Computed values

According to RPBE, the (31-3) monoclinic In5Sn2Bi5 surface [C2/m, No. 12] has a surface energy of 0.1 J/m².